Computed values

GdCr₂Si₂(100) surface (I4/mmm), 3.8 Å thick film by DFT-PBEsol -> surface energy 2.15 J/m2
PbO₂ (Pnnm) by DFT (LDA) -> E_f -1.13 eV/atom [experiment: PbO2 (tetragonal, P42/mnm): formation enthalpy = -277.4 kJ/mol (298 K)]
MnC2O6 (R-3) by DFT-r2SCAN (remark: doubtful) -> conduction-band effective mass 4.78 m_e
SrTl₂O₂ (R3̄m), freestanding sheet, 3L by HSE06+D3 -> mean nearest-neighbour distance 2.545 Å, z_max − z_min of the atomic positions 24.40 Å, avg. interlayer spacing 9.234 Å
FeN2 (Pnnm), Zn substituting for Fe, 1 in 8 by DFT-r2SCAN -> length of lattice vector a 3.811 Å, unit cell dimension b 4.631 Å, cell length c 2.639 Å, mean distance between the dopant and its 6 nearest neighbours 2.076 Å, ΔV/V (per-atom volumes) 3.251 %
MnCo (Pmma), (100) surface, 11.6 Å film by MEAM (force field) -> surface energy 1.63 J/m2
MgZr₃Ti₂ (P4/mmm) by DFT-PBEsol -> DOS within ~0.2 eV of E_F 1.099 states/eV per atom, isotropic shear modulus μ (Hill approximation) 40.20 GPa, Young's modulus (Voigt–Reuss–Hill average) 103.8 GPa, elastic modulus C11 151.6 GPa, elastic modulus C12 37.86 GPa, elastic modulus C13 59.71 GPa
Mg₃ZrCu₈ (P3m1) by DFT-HSE06 -> DOS within ~0.4 eV of E_F 0.358 states/eV per atom
NbRu₃ (I4/mmm), Ir_Ru center (site 2 of 2), substitution level 1/24 by DFT-r2SCAN -> substitution energy -0.83 eV
ordered GaTe₀.₅Se₀.₅ (C2/m), freestanding sheet, 1-layer-thick film by rVV10 -> CBM depth below vacuum 4.40 eV
ordered In₀.₄Al₀.₆As(010) surface (Cm), 8.3 Å thick film by DFT (LDA) -> CBM depth below vacuum 4.26 eV
rhombohedral LaAlO₃, Nb_La center, substitution level 1/8 by DFT-r2SCAN -> total spin moment m_s of the cell 2 Bohr magnetons, largest on-site spin moment 1.505 Bohr magnetons